First-principles data

According to r²SCAN, BaNiIn2 (Cmcm) has a shear modulus of elasticity of 24.5 GPa, an E-modulus of 62.7 GPa, a Poisson's ratio (μ) of 0.28, a mass density of 6.82 g/cm³, an incompressibility K of 44.6 GPa and a universal anisotropy index (5G_V/GR + KV/KR − 6) of 0.72.